First-principles data

With r²SCAN, we obtain for substitutional hydrogen on an oxygen site, H_O, in amorphous indium gallium tin oxide (In:Ga:Sn = 4:1:1) (remark: a learned potential made the glass; not checked against measurements) a site-to-site standard deviation of the H incorporation energy into the vacancy from H2 gas, per H, q = 0 (empty) and q = +1 (filled), E_F at the CBM of 0.33 eV and a site-to-site standard deviation of the H incorporation energy into the vacancy from H2 gas, per H, q = +2 (empty) and q = +1 (filled), E_F at the CBM of 0.42 eV.
With DD-PBE0, we obtain for an O vacancy holding one H in amorphous In-Sn oxide (In:Sn = 9:1) (remark: a learned potential made the glass; not checked against measurements) a site-to-site standard deviation of the H incorporation energy into the vacancy from H2 gas, per H, q = 0 (empty) and q = +1 (filled), E_F at the CBM of 0.30 eV and a site-to-site standard deviation of the H incorporation energy into the vacancy from H2 gas, per H, q = +2 (empty) and q = +1 (filled), E_F at the CBM of 0.35 eV.
Calculations on substitutional hydrogen on an oxygen site, H_O, in amorphous aluminum tin zinc oxide (Al:Sn:Zn = 1:2:4) with HSE06 (relaxed in HSE06) (remark: a learned potential made the glass; not checked against measurements) yield a site-to-site standard deviation of the H incorporation energy into the vacancy from H2 gas, per H, q = 0 (empty) and q = +1 (filled), E_F at the CBM of 0.47 eV and a site-to-site standard deviation of the H incorporation energy into the vacancy from H2 gas, per H, q = +2 (empty) and q = +1 (filled), E_F at the CBM of 0.30 eV.